| formula | symmetry | case | method | remark | result |
|---|---|---|---|---|---|
| HfO₂ | - | recoil event initiated on the oxygen sublattice, monoclinic baddeleyite, a < b < c, β = 99°, bonded to 3 Hf, 192-atom supercell at 0 K, recoil along [1 -0.98 0.34], 17° from pointing at a bonded neighbour, impact parameter 0.6 Å to the Hf atom 2.0 Å ahead, single trajectory at 42.8 eV recoil energy | RPBE on r2SCAN geometries | not checked against measurements; the pseudopotentials are a few % off in the closest collision | trajectory's peak potential energy above that of the defect-free crystal 31.89 eV |
| loss of one H atom from adsorbed CH₃C(CH₂)NH₂ to the Pt(111) surface, leaving CH₃C(CH)NH₂* and H* | - | - | rev-vdW-DF2 | this method missed its lab check | intrinsic activation energy of the surface step, from the adsorbed reactant 0.90 eV; apparent activation barrier, referenced to the gas-phase reactant -1.16 eV |
| amorphous indium gallium zinc oxide with an atomic ratio of In:Ga:Zn = 2:3:1 | - | Zn atom (bonded to 4 O; 3.01 Å from the defect) at an O vacancy with one H 2.9 Å away (charge -1; as H on metal; the missing O was bonded to 1 In and 2 Ga; the metals nearest to the vacant site are Ga at 1.4 Å, Ga at 1.6 Å, In at 2.2 Å, Ga at 2.8 Å and Ga at 3.5 Å) | r2SCAN | not checked against measurements; a learned potential made the glass; metals trap two of the electrons, and in HSE06 such forms are almost never as stable as charge +1; without the cell's charged background, about 0.2 eV higher per unit of positive charge; with the core hole its sign may differ | Zn 1s XPS binding energy shift (initial-state approximation) referenced to the mean of all Zn sites in the defect-free film -0.11 eV; change in the atom's initial-state Zn 1s binding energy on introducing the defect -0.03 eV |
| GaAlAs2 (P-4m2) with Be on 3.12% of the Ga sites (3.4×10²⁰ cm⁻³) | - | ordered alloy, periodic array of neutral dopants, at the undoped r2SCAN lattice, no spin-orbit coupling | TASK on r2SCAN geometries | not checked against measurements | number of free holes per dopant atom 1 |
| CO₂* → CO* + O* on Rh(211) precovered with 7.5 O/nm² | - | 1.07 nm² of surface per periodic cell | r2SCAN+rVV10//rev-vdW-DF2 | the same calculation in rev-vdW-DF2 missed its lab check on clean surfaces' barriers; the barrier may be too high, as the path starts above the reactants' lowest state; the layer rearranges into a higher form than its reference, and a lower one may exist; the slab's lower magnetic state isn't used; it binds differently on the clean surface | coverage-induced shift of the transition-state energy from its clean-surface value, both relative to the gas phase 0.99 eV |
| C | Fd-3m | Al on C's site next to Be on C's site, charge +1, spin 1, about C3v symmetry, nucleus: C with 3 C at 1.50 to 1.52 Å and 1 Al at 1.96 Å, with the most spin, mean of 3 alike | r2SCAN on HSE06 geometries | - | atomic spin population (Voronoi partitioning) 0.279 electrons |
| chlorine substituting for oxygen in amorphous indium zinc oxide with In:Zn = 1:1 | - | - | r2SCAN | a learned potential made the glass; not checked against measurements; a lower hop is often missed; one hop doesn't show how mobile it is | site-to-site σ of the lowest single-hop barrier, Cl moving in charge state +1 0.46 eV |
| reaction Pt(CH3)2(CO)2* → Pt(CH3)2(CO)* + CO* on Si-terminated PtSi(011) (axes b < a < c) precovered with 17.7 Pt per nm² | - | 1.58 nm² of surface per periodic cell | harmonic transition-state theory on r2SCAN+rVV10//rev-vdW-DF2 | the same calculation in rev-vdW-DF2 missed its lab check on clean surfaces' barriers; an adsorbed state may be short-lived; it may split as it lands; may be too fast, as any rise to the separated fragments isn't counted | log10(k_1/s⁻¹), forward step, T = 200 °C 11.9; log10(k_1/s⁻¹), forward step, T = 300 °C 12.1; log10(k_1/s⁻¹), forward step, T = 400 °C 12.2 |
| (001)-oriented anatase TiO₂ after surface hydroxylation (4.7 × 10¹⁴ terminal OH groups/cm²) | - | F atom (bonded to 2 Ti of the surface) of reacted HF (split into F (on Ti) and H (on O)), coverage 0.78 × 10¹⁴ cm⁻² | PBEsol ΔSCF on r2SCAN+rVV10 geometries | not checked against measurements; the real surface's full reconstruction is left out; other products may be lower | chemical shift ΔE_b of the fluorine 1s binding energy relative to fluorine bonded to hydrogen in HF vapour -5.19 eV |
| W(110)-(2×1)-O surface, 0.5 ML O in threefold hollows | - | band of the symmetric N-C stretch of CH3 bonded to N (one mode per cell) at the reacting site after the step SiMe3(NMe2) → SiMe3* + NMe2*, cell covering 1.1 square nanometres | PBEsol | not checked against measurements; the product may have lower forms | absolute IR intensity A per cell (E-field perpendicular to the surface) 9.1 km/mol |
| 3C-GaP | - | N–Mg complex (N(P)–Mg(Ga)), charge -1, C3v symmetry, local vibrational mode: the 2nd highest of 3, mainly a stretch of Mg-N | RPBE at r2SCAN's lattice | - | harmonic vibrational frequency (64-site supercell, single k-point) 509 cm-1 |
| adlayer of atomic C on Al/Cu-terminated η2-CuAl(001) (axes b < c < a) | - | 1.23 nm² of surface per periodic cell | r2SCAN+rVV10//rev-vdW-DF2 | not checked against measurements | average formation energy per adsorbate at a coverage of 0.8 nm⁻², relative to gas-phase CH₄ and H₂ 2.75 eV |
| Ru(10-10) with 1.1 F/nm² on the terrace | - | etch step *RuO + *F → RuOF(g) (the Ru is an adatom, and takes F from the terrace), simulation cell with a 0.92 nm² cross-section parallel to the surface | rev-vdW-DF2//r2SCAN+rVV10 | not checked against measurements; its electronic state is in doubt; r2SCAN+rVV10's magnetism here may be an artefact | activation barrier 0.42 eV |
| Mn_4/InP(110) (clean surface) | - | putative global minimum, unreacted with the surface | r2SCAN+rVV10 | this method missed its lab check; an atom lies within the surface; rests on an intact structure that is metastable against reacting with the surface; its magnetic state differs between methods | E_b/n relative to isolated gas-phase atoms (positive = bound) 2.95 eV |
| tetragonal Ru₂Al₃ | I4/mmm, tetragonal | S hopping between interstitial positions, along the fastest axis, parallel to the (001) plane, H₂S and H₂ partial pressures of 1 bar each, dilute-solution approximation, compound formation neglected | RPBE + harmonic transition-state theory on rescaled r2SCAN geometries and vibrations | not checked against measurements | log₁₀ of the permeability Φ (atoms m⁻¹ s⁻¹) at 100 °C -43.5; log₁₀ of the permeability Φ (atoms m⁻¹ s⁻¹) at 400 °C -15.6; log₁₀ of the permeability Φ (atoms m⁻¹ s⁻¹) at 800 °C -2.5 |
| Ir(111) with a quarter monolayer of O adsorbed at fcc hollows in a (2×2) pattern | - | C atom (bonded to 3 H and N; C-N 1.45 Å) of intact adsorbed AlH3(NMe3), coverage 0.98 × 10¹⁴ cm⁻² | RPBE ΔSCF on r2SCAN+rVV10 geometries | its lab check passed, but had no case like this; at best metastable, as a reacted form is lower | C 1s BE (vs. E_F, one-point calibration to experiment) 284.38 eV |